Simulation summary

Calculations on Rh on Ti's site in tetragonal SrTiO3 in I4/mcm (net spin 1 μB at charge 0 and 0 μB at charge -1) with DFT-HSE06 (remark: the carrier changes its orbital on the way; depends on the cell's size; may include a distortion of the host itself; from an extrapolated curve; such barriers missed their lab check, and real ones can be far lower) yield a classical capture barrier from the configuration-coordinate curves (hole capture at charge -1) of 0.06 eV.